DFT results

compound, space group, system, theory, remark, result
TaSn2, Fddd, -, PBEsol, -, electronic density of states near the Fermi level (within about 0.4 eV) 0.506 states/eV per atom; Voigt–Reuss–Hill shear modulus 56.88 GPa; isotropic Young's modulus in the Voigt–Reuss–Hill (VRH) scheme 146.4 GPa; ν (Hill average) 0.287; polycrystalline longitudinal sound velocity 4.242 km s⁻¹; polycrystalline shear wave velocity 2.317 km s⁻¹
Ta2IrNi8, C2/m, -0.75% biaxial strain parallel to (001), r2SCAN, -, electronic density of states near the Fermi level (within about 0.4 eV) 0.969 states/eV per atom; total energy per atom referenced to zero strain 1.651 meV/atom; avg. in-plane stress (+ = tension) -2.944 GPa
Ta2Nb2Ru5Co, Cm, "60% unlike-species pairs, Cm ordering", HSE06, -, electronic density of states near the Fermi level (within about 0.4 eV) 0.317 states/eV per atom
ZrMn6GaPb5, P-6m2, -, PBEsol, not the ground state, electronic density of states near the Fermi level (within about 0.4 eV) 0.627 states/eV per atom; spin polarisation near the Fermi level -9.56 %; Voigt–Reuss–Hill shear modulus 62.52 GPa; isotropic Young's modulus in the Voigt–Reuss–Hill (VRH) scheme 157.4 GPa; elastic stiffness c11 221.9 GPa; elastic stiffness c12 71.08 GPa